## PbS4Tm2 (space group Pnma)
HSE06 results
remark: 4f levels left out
calculated least direct gap: 3.21 eV

## CuGdO3 (space group R-3c)
r2SCAN results
hole mass (in the ab plane): 0.68 m_e
hole mass (along c): 0.94 m_e

## TbCrTeO6 (space group P-31c)
r²SCAN+U results
mean spins with what they induce (Cr): 3 μB

## Fe5Mo (space group F-43m)
r2SCAN results
absorption of a small sphere in water (400 to 700 nm): 11 μm²/μm³
absorption of a small sphere in water (700 to 1350 nm): 3.8 μm²/μm³

## Ir2AgZn9 (space group P4/mmm)
r2SCAN results
colour CIELAB (L*): 83
colour CIELAB (a*): 1
colour CIELAB (b*): 10
colour CIELAB (C*): 10

## Ca3S8SnSr3 (space group R-3m)
r²SCAN+rVV10 results
mean Bader charge (Sr): 1.52 e
mean Bader charge (Ca): 1.53 e
mean Bader charge (Sn): 1.69 e
mean Bader charge (S): -1.36 e

## AlSr2Te5Y (space group Cmc2_1)
r²SCAN+rVV10 results
electron effective mass: 0.45 electron masses

## La6MnS14Sn2 (space group P3)
r2SCAN results
elastic constant (C15): 1.3 GPa